Calculations on MoGaO2 [P-1] with r2SCAN yield a formation energy per atom of -1.59 eV/atom.
Calculations on Cu4MgRh3O8 [R-3m] with r2SCAN yield a formation energy per atom of -1.07 eV/atom.
Calculations on TcAlC2 [P63/mmc] with r2SCAN yield a formation energy per atom of 0.06 eV/atom.
With r2SCAN, we obtain for Rh6CoFe7 [P4/mmm] a formation energy per atom of -0.23 eV/atom.
With r²SCAN+rVV10, we obtain for NbNi3Se5 [P3m1] a formation energy per atom of -0.51 eV/atom.
With r²SCAN+U+rVV10, we obtain for NiCoSnO5 [P21/c] a formation energy per atom of -1.37 eV/atom.
Calculations on RhFeLa2O6 [P21/c] with r²SCAN+U yield a formation energy per atom of -2.67 eV/atom.
With r2SCAN, we obtain for Co2Pd5Pt2Sn [Cmmm] a formation energy per atom of -0.22 eV/atom.
With r2SCAN, we obtain for RuLu2O6 [P212121] a formation energy per atom of -2.56 eV/atom.
With r²SCAN+rVV10, we obtain for CuMg3SbF5 [P1] a formation energy per atom of -2.88 eV/atom.
With r²SCAN+rVV10, we obtain for Al2FeNiS5 [R3m] a formation energy per atom of -0.91 eV/atom.
Calculations on AlNiSb [P3m1] with r²SCAN+rVV10 yield a formation energy per atom of -0.42 eV/atom.
With r²SCAN+U, we obtain for ordered CoIn0.5Al0.5O3 [P212121] a formation energy per atom of -1.89 eV/atom.
With r2SCAN, we obtain for Ga2N [I-42d] a formation energy per atom of 0.01 eV/atom.
With r2SCAN, we obtain for Sc3TmO6 [P-1] a formation energy per atom of -3.87 eV/atom.
With r2SCAN, we obtain for MnLi3C [P4/nmm] a formation energy per atom of 0.06 eV/atom.